Computed values

Q: What does HSE06 on r²SCAN+rVV10 geometries give for antipolar orthorhombic (Pbca) ZrO2 with Ba on 3.12% of the cation sites and compensating vacancies on 1.56% of the O sites (stress-free, one quasi-random Zr31BaO63 cell) (remark: not checked against measurements)?
A: The theoretical band-gap energy (counting any defect levels) is 5.35 eV.

Task: estimate the HSE06 on r²SCAN+rVV10 geometries result for wurtzite-structure AlN with 8.33% of its cation sites occupied by La ((0001) film at -1% biaxial strain, one quasi-random Al44La4N48 cell) (remark: this method missed its lab check).
Answer: theoretical band-gap energy (counting any defect levels) 4.26 eV

Task: estimate the HSE06 on r²SCAN+rVV10 geometries result for wurtzite Al0.67Sc0.33N with Y on 8.33% of the cation sites ((0001) film at 0% biaxial strain, one quasi-random Al28Sc16Y4N48 cell, lowest unconstrained path found for polarization reversal in 48 formula units).
Answer: theoretical band-gap energy (at the transition state) 3.67 eV

Task: estimate the HSE result for polar o-Hf0.5Zr0.5O2 with 6.25% of the cations replaced by Co and 3.12% of the O sites left vacant as compensation (stress-free, one quasi-random Hf15Zr15Co2O62 cell) (remark: not checked against measurements).
Answer: theoretical band-gap energy (counting any defect levels) 4.25 eV

Q: What does HSE give for wurtzite-type GaN with zinc substituted on 33.3% and tantalum on 16.7% of the cation sites (stress-free, one quasi-random Ga24Zn16Ta8N48 cell) (remark: this method missed its lab check)?
A: The theoretical band-gap energy (counting any defect levels) is 2.09 eV.

Q: What does GGA-PBEsol give for polar o-Hf0.5Zr0.5O2 with 12.5% of the cations replaced by Ga and 3.12% of the O sites left vacant as compensation ((001) film at -2% biaxial strain, one quasi-random Hf14Zr14Ga4O62 cell) (remark: not checked against measurements)?
A: The theoretical band-gap energy (counting any defect levels) is 3.74 eV.

Task: estimate the HSE06 on r²SCAN+rVV10 geometries result for rutile TiO2 ((110) film strained 50% of the way to the lattice of RhO2, space group Ima2) (remark: not checked against measurements).
Answer: theoretical band-gap energy 3.39 eV

Task: estimate the r²SCAN result for vacancy-compensated Mg-doped wurtzite AlN (Mg on 6.25% of cation sites, vacancies on 2.08% of N sites) (stress-free, one quasi-random Al45Mg3N47 cell) (remark: the same calculation in HSE06 missed its lab check).
Answer: theoretical band-gap energy (counting any defect levels) 1.90 eV

Task: estimate the r²SCAN+rVV10 result for the 180° DW on (100) in o-Hf0.5Zr0.5O2 (Pca21) (with the tetragonal pattern reversed and the polar layers in register, cations ordered in planes that alternate along c, at -2% biaxial strain across the polar axis) (remark: not checked against measurements).
Answer: theoretical band-gap energy (of a single domain, on the supercell's k-mesh) 4.53 eV, theoretical band-gap energy (with the walls, on the supercell's k-mesh) 4.37 eV, ΔE_VBM relative to a single domain 0.12 eV and conduction-band edge shift relative to a single domain -0.04 eV

Task: estimate the HSE06 on r²SCAN+rVV10 geometries result for orthorhombic Pca2₁ Hf0.5Zr0.5O2 (clamped to the polar phase's (001) plane at 0% biaxial strain, in its own lowest orientation, one quasi-random Hf16Zr16O64 cell) (remark: not checked against measurements).
Answer: theoretical band-gap energy 5.72 eV

Task: estimate the r²SCAN+rVV10 result for Ga-doped m-Hf0.5Zr0.5O2 (P21/c), 6.25 cat% Ga, with 1.56% compensating O vacancies (clamped to the polar phase's (111) plane at +2% biaxial strain, in its own lowest orientation, one quasi-random Hf15Zr15Ga2O63 cell) (remark: not checked against measurements).
Answer: theoretical band-gap energy (counting any defect levels) 4.19 eV

Q: What does LDA give for antipolar orthorhombic (Pbca) ZrO2 doped with 12.5 cat.% Ge (stress-free, one quasi-random Zr28Ge4O64 cell) (remark: not checked against measurements)?
A: The theoretical band-gap energy (counting any defect levels) is 3.33 eV.